First-principles data

Crystal, Space group, System, Functional, Remark, Electron effective mass m* [m0]
C2Br3N, Cmc2_1, at 3 GPa, LDA, -, 1.19
BNH5Br, Cmc2_1, -, r2SCAN+rVV10, doubtful, 1.06
SbGaF6, R-3, -, AM05, doubtful, 0.85
scheelite-type YVO4, I4_1/a, -3% [001] uniaxial strain, r²SCAN, doubtful, 3.28
C14H12O8S4, P-1, "+1% [001] uniaxial strain, lateral dimensions fixed", r2SCAN+D3(BJ), doubtful, 3.26
MgZrO3, P4mm, -, vdW-DF2, -, 0.45
Sr2HfPbO6, R3, -, HLE17, -, 0.53
Ba5Bi2OTe, P4/mmm, -, TASK, -, 0.30
B6P5Sb, Cm, -, mTASK, doubtful, 0.30
C5H6N2O5, P-1, +2.4% equibiaxial strain in (001), r2SCAN+rVV10, doubtful, 5.87
Cs2Ba2PAs, P4mm, -, GGA-PBEsol, -, 0.29
S, Cmcm, at 3 GPa, r²SCAN, -, 0.25